r2SCAN run on ZrRhPtIn (space group I-4m2) finished: permittivity at 633 nm (ε1) = 13, permittivity at 633 nm (ε2) = 26
r²SCAN+rVV10 run on In2SnSe3 (space group P21/m) finished: elastic constant (C11) = 35.9 GPa, elastic constant (C12) = 16.5 GPa, elastic constant (C13) = 16.3 GPa, elastic constant (C22) = 55.7 GPa, elastic constant (C23) = 20.4 GPa, elastic constant (C33) = 46.2 GPa
r2SCAN run on U₃NiNa₄N₈ (space group C2/m, #12) finished: energy above hull = 81 meV/atom, cohesive energy = 4.88 eV/atom, density = 7.23 g/cm³, formation energy with spin-orbit coupling = -0.946 eV/atom
r2SCAN run on Ga₂CuIrBa (space group P4/mmm, #123) finished: mean Bader basin volume (Ba) = 27.4 Å³, mean Bader basin volume (Ir) = 25.5 Å³, mean Bader basin volume (Cu) = 20.1 Å³, mean Bader basin volume (Ga) = 20.4 Å³
r2SCAN run on NaAgRuF6 (space group P-31c) finished: magnetisation = 0.18 T
r²SCAN+rVV10 shifted to the HSE06 gap run on Tm₂PrCs₃Se₆ (space group C2/m, #12) finished: refractive index at 589 nm (perpendicular to the ab plane) = 2.36, refractive index at 589 nm (along b) = 2.46, refractive index at 589 nm (along a) = 2.46
r2SCAN run on Rh₂CaSrSi₂ (space group P4mm, #99) (remark: metallic, and in good metals electrons carry most of the heat) finished: bulk over shear modulus = 1.18, longitudinal sound speed = 4.36 km/s, transverse sound speed = 2.75 km/s, mean sound speed = 3.03 km/s, Debye temperature = 320 K, minimum lattice thermal conductivity = 0.69 W/(m K)
r2SCAN run on PtRu₂Hf₃ (space group P4/mmm, #123) finished: mean Bader charge (Hf) = 1.63 e, mean Bader charge (Ru) = -1.59 e, mean Bader charge (Pt) = -1.70 e
r2SCAN run on Nb₂Ta₅ (space group I4/mmm, #139) finished: formation energy = 0.00 eV/atom
r2SCAN run on Ag8Zn2Sn (space group C2/m) finished: mean Bader charge (Ag) = -0.10 e, mean Bader charge (Zn) = 0.29 e, mean Bader charge (Sn) = 0.23 e
r2SCAN run on AlGaLa (space group P-6m2, #187) finished: states at the Fermi level = 0.50 per eV per atom
r2SCAN run on Ir₅Co₃ (space group C2/c, #15) finished: elastic constant (C11) = 475 GPa, elastic constant (C12) = 195 GPa, elastic constant (C13) = 208 GPa, elastic constant (C22) = 483 GPa, elastic constant (C23) = 213 GPa, elastic constant (C33) = 467 GPa